Computed values

Q: What does vdW-DF-C09 give for TaFeLaKO$_6$ (F$\bar{4}$3m) (remark: doubtful: it includes the strain energy of another functional's geometry)?
A: The formation energy is -2.8 eV/atom.

Task: estimate the DFT-PBE result for MoNbLiO$_6$ (R3).
Answer: formation energy -2.3 eV/atom

In the lab, AgGaS2 (I-42d) shows a formation enthalpy of -302.8 kJ/mol, or -0.7846 eV/atom (298 K, EMF).
Q: What does PBE+D3(BJ) give for silver thiogallate (P$\bar{6}$m2)?
A: The formation energy is -0.1 eV/atom.

Q: What does PET-OMat-S (machine-learned potential) give for Al$_2$Ga$_2$SbPAs$_2$ (Ama2)?
A: The formation energy is -0.3 eV/atom.

Task: estimate the DFT-PBEsol result for Sn$_3$Cu$_6$Ag$_6$Sb (Pmm2).
Answer: formation energy 0.0 eV/atom

Q: What does AM05 give for NiCoRu$_2$Si$_8$ (R$\bar{3}$m) (remark: doubtful: it includes the strain energy of another functional's geometry)?
A: The formation energy is -0.4 eV/atom.

Task: estimate the DFT-PBEsol result for InCsS$_2$ (I$\bar{4}$2d).
Answer: formation energy -0.9 eV/atom

Q: What does revPBE give for TaNbMoP3 (P3m1) (remark: doubtful: it includes the strain energy of another functional's geometry)?
A: The formation energy is -0.8 eV/atom.